According to MACE-MPA-0 (machine-learned potential), monoclinic ordered Ba1.5Sr0.5OBr2 (space group Cm) (remark: without LO-TO splitting) has a highest zone-center phonon of 416 cm⁻¹.